Computed values

r2SCAN+rVV10 gives cubic Dy3MgC (space group No. 221) a Dy-d PDOS at EF of 0.49 per eV per Dy atom.